{"formula": "Ba3Pd3Ga", "sg": "C2/m", "xc": "r2SCAN meta-GGA", "modulus of rigidity [GPa]": 12.8, "Young modulus [GPa]": 33.7, "transverse contraction ratio": 0.32, "crystal density [g/cm^3]": 6.46, "bulk modulus B [GPa]": 29.5, "elastic anisotropy (universal index)": 0.44}
{"formula": "AgGa4", "sg": "Imma", "xc": "r2SCAN meta-GGA", "interband ε2 at 0.5 eV": 172, "interband ε2 at 0.75 eV": 106, "interband ε2 at 1 eV": 72, "interband ε2 at 1.25 eV": 57, "interband ε2 at 1.5 eV": 45, "interband ε2 at 2 eV": 24}
{"formula": "ScNb2Al4", "sg": "I4/mmm", "xc": "r2SCAN meta-GGA", "11 component of the elastic stiffness tensor in Voigt notation [GPa]": 211, "12 component of the elastic stiffness tensor in Voigt notation [GPa]": 95.8, "13 component of the elastic stiffness tensor in Voigt notation [GPa]": 69.8, "33 component of the elastic stiffness tensor in Voigt notation [GPa]": 221, "44 component of the elastic stiffness tensor in Voigt notation [GPa]": 87.0, "66 component of the elastic stiffness tensor in Voigt notation [GPa]": 121}
{"formula": "Ca2PtSn3", "sg": "Fmmm", "xc": "r2SCAN meta-GGA", "small-sphere absorption in water over the 400–700 nm range [μm²/μm³]": 16, "small-sphere absorption in water over the 700–1350 nm range [μm²/μm³]": 7.3}
{"formula": "Sc4AgInAl2", "sg": "R-3m", "xc": "r2SCAN meta-GGA", "average atomic basin volume of scandium from Bader analysis [Å3]": 12.7, "average atomic basin volume of silver from Bader analysis [Å3]": 27.1, "average atomic basin volume of indium from Bader analysis [Å3]": 30.4, "average atomic basin volume of aluminum from Bader analysis [Å3]": 27.4}
{"formula": "La2ZnRuO6", "sg": "R-3", "xc": "r2SCAN meta-GGA", "ΔE_hull [meV per atom]": 11, "cohesive energy [eV per atom]": 5.84, "crystal density [g/cm^3]": 7.24}
{"formula": "Ba3AgAl4", "sg": "Pmmn", "xc": "r2SCAN meta-GGA", "Fermi-level DOS projected onto Ba 5d orbitals (per eV per Ba atom)": 0.27, "Fermi-level DOS projected onto Ag 4d orbitals (per eV per Ag atom)": 0.053, "Fermi-level DOS projected onto Al 3p orbitals (per eV per Al atom)": 0.39}
{"formula": "barium hydroxide (Ba(OH)2)", "sg": "P21/c", "xc": "r2SCAN meta-GGA", "compression modulus [GPa]": 48}